Calculated properties

Crystal; System; Method; Remark; Result
gaseous TeO2; name: tellurium dioxide; PBE0-D3(BJ)//ωB97X-D3(BJ); this method's mean absolute error is over its lab check's limit; adiabatic electron affinity E_ea 2.32 eV
amorphous In-Zn oxide (In:Zn = 1:5); "O atom (bonded to 1 In and 3 Zn; 3.40 Å from the defect) at an O vacancy (charge +2; the missing O was bonded to 2 In and 2 Zn; nearest metals In at 1.8 Å, Zn at 2.2 Å, Zn at 2.5 Å, In at 2.9 Å and Zn at 3.2 Å)"; DFT-r2SCAN; "not checked against measurements; a learned potential made the glass; without the cell's charged background, about 0.2 eV higher per unit of positive charge; with the core hole its sign may differ"; "O 1s BE shift (initial state only) vs. mean O BE of the defect-free film -0.18 eV; O 1s BE shift (initial state only, same atom, defective minus pristine) -0.16 eV"
aqueous-phase [Cd(OH)2(H2O)3]; distorted square-based pyramid, 2S+1 = 1; B3LYP-D4/C-PCM with no outer waters; -; highest harmonic vibrational frequency 3837 1/cm
bare W(110); "O atom (in ClMoO2; bonded to Mo, and to W of the surface) of the adsorbed product of the step MoO2Cl2 → MoO2Cl* + Cl*, coverage 0.88 per nm²"; PBEsol ΔSCF on r2SCAN+rVV10 geometries; "its lab check passed, but had no case like this; the product may have lower forms"; O 1s core-level binding energy relative to E_F (calibrated against one experimental peak) 530.21 eV